Calculated properties

Formula, System, Theory, Remark, Lower limit of log10 of the uptake-rate ratio Ru(0001)/SiO₂ at 150 °C, Lower limit of log10 of the uptake-rate ratio Ru(0001)/SiO₂ at 250 °C, Lower limit of log10 of the uptake-rate ratio Ru(0001)/SiO₂ at 350 °C, Upper estimate of log10 of the uptake rate on Ru(0001) relative to SiO₂ at 150 °C, Upper estimate of log10 of the uptake rate on Ru(0001) relative to SiO₂ at 250 °C, Upper estimate of log10 of the uptake rate on Ru(0001) relative to SiO₂ at 350 °C
clean Ru(0001) compared with amorphous SiO₂ with an OH density of 4.1 nm⁻², "initial uptake of RuO4 after the inhibitor butanal (100 Pa; a layer with a one-molecule gap in each cell wherever it stays), p_precursor = 10 Pa", transition-state theory on optB88-vdW//r2SCAN+rVV10 (no better than guessing on published processes), "r2SCAN+rVV10 missed its lab check on sticking probabilities; first steps on ideal surfaces, not a film's selectivity; one patch of a glass that a learned potential made; the limits are for a further step that takes 1 s or no time; the slab has a lower form; this approach missed its lab check on selectivity; uptake on Ru(0001) may be too high", 10.1, 9.0, 8.2, 22.2, 21.1, 20.3